Calculated properties

Formula, Space group, Method, Result
Li2FeAlO4, "P2/m, monoclinic", r2SCAN+U, cell volume per atom 8.6 Å^3/atom
CeCo2Ni3, "Cmmm, orthorhombic", r²SCAN, largest local moment 1.73 μB; volume magnetization μ_0M 0.45 T; Fermi-level spin polarization magnitude 67 %